DFT results

the (111) L12 GeNi3 surface in Pm-3m, No. 221 (thickness t = 10.2 Å) was studied in PBEsol, where its near-Fermi-level density of states (DOS, window half-width ≈ 0.2 eV) equals 1.121 states/eV per atom.

Within PBEsol, Co2FeNi2 in Cm, No. 8 is found to have a magnetic moment per atom of 1.38 μB/atom.

Within HSE06, P_N in MoN6Ta5 in P-6, No. 174 (x_P = 5.56%) is found to have a near-Fermi-level density of states (DOS, window half-width ≈ 0.4 eV) of 0.219 states/eV per atom.

Within r2SCAN, Pd substituting for Cu in AgCu2PS4 in Pmn21 (1 in 8) is found to have a unit-cell edge length a of 7.611 Å, a b of 6.282 Å, a c-axis length of 6.236 Å, a ⟨d⟩ from the doped site to its 4 NNs of 2.395 Å and a per-atom volume change ΔV/V_0 of 0.932 %.

Within r2SCAN, O substituting for C (5-fold site) in Ti2Al2Hf2C5 in R-3m (1 in 15) is found to have a unit-cell edge length a of 3.311 Å, a c-axis length of 42.05 Å, a ⟨d⟩ from the doped site to its 5 NNs of 2.123 Å and a per-atom volume change ΔV/V_0 of -0.239 %.

AgCu3Hf2P4 in Cm, No. 8 was studied in PBEsol, where its near-Fermi-level density of states (DOS, window half-width ≈ 0.4 eV) equals 0.159 states/eV per atom and its mixing energy relative to Cu2HfP2 and Ag2HfP2 in the P-3m1 structure equals 31.26 meV per atom.

Within HSE06, a (100)-oriented film of GaMg2PtSr (≈9 Å thick, Ga → Al substitution at the outermost Ga sites) is found to have a theoretical energy band gap of 0.00 eV.

Within PBEsol, Ag substituting for Pd in Ca2PtPd in P4/mmm (1 in 8) is found to have a substitution energy of 0.47 eV.